- Ga₂TeSe in R3m: PBEsol+D3 formation energy -0.4 eV/atom
- KPtO₆I in P312: r²SCAN+D3(BJ) average ε∞ 3.790, static refractive index n(0) averaged over directions 1.947, birefringence n∥ − n⊥ relative to the optic axis -0.561
- Y₂W₂Se₉ in P1̄: DFT-PBEsol K0 38 GPa
- HgZn₃S₂Te₂ in P3m1: DFT-r2SCAN V/N 25 Å^3/atom
- MnCo₂Al₄ in R3̄m: DFT-r2SCAN (remark: not the ground state) lowest ω_opt(Γ) (< 0 if imaginary) 150.1 1/cm
- MgScSi₂ in P4/mmm, with the lattice vectors of MgScGe₂: DFT-r2SCAN (remark: doubtful) mean Fermi speed 6.373 10⁵ m/s
- Pb₃CaTe₄ in Cmmm: DFT-PBEsol (remark: without LO-TO splitting) highest phonon wavenumber at q = 0 (without LO–TO splitting) 163 1/cm
- CdPtSn2O6 in Cmmm, +1.5% uniaxial strain along [001], other dimensions held: MACE-MPA-0 (machine-learned potential) lowest ω_opt(Γ) (< 0 if imaginary) 51.11 1/cm
- SrAg₂Y in Fm3̄m: DFT-PBEsol θD from the mean sound velocity 208.1 K
- Ag₉Li in P4/mmm: DFT-r2SCAN lowest ω_opt(Γ) (< 0 if imaginary) 29.82 1/cm
- antiferroelectric potassium cyanide, +2.25% shear deformation between [001] and [100]: DFT-PBEsol (remark: without LO-TO splitting) highest phonon wavenumber at q = 0 (without LO–TO splitting) 2098 1/cm
- HgZn3Se4 in P3m1: DFT-HSE06 calculated bandgap 1.2 eV
- Zr₂PtH₂ in I4/mmm: vdW-DF2 (remark: without LO-TO splitting) highest phonon wavenumber at q = 0 (without LO–TO splitting) 1112 1/cm
- MgCu2GeTe4 in I-42m: HISS V/N 28 Å^3/atom
- Lu₂IrNi₃ in R3̄m: SevenNet-0 (machine-learned potential) formation energy -0.6 eV/atom
- TlPO4 in Cmcm: DD-r²SCANH calculated direct band gap 4.003 eV